Simulation summary

Task: estimate the PBEsol on rescaled r2SCAN geometries result for (10-10) cleavage with B occupying interstitial sites on the fracture plane in tantalum nitride (P-6m2) (WC-type structure, 2.95 B per nm² or 1 per 4 primitive cells of the plane, neutral cell, cut between atomic planes 1.70 Å apart, with N outermost on one side and Ta on the other) (remark: not checked against measurements; may be of another magnetic state; the clean faces are a reconstruction, which may need heat to form).
Answer: change in relaxed ideal work of fracture per B atom (energy at the new surface minus that in the bulk, negative if embrittling) -2.69 eV, relaxed (W_sep − W_sep,pure)/W_sep,pure -30.5 % and Griffith work of fracture after relaxation (both fracture surfaces together) 2.92 J/m2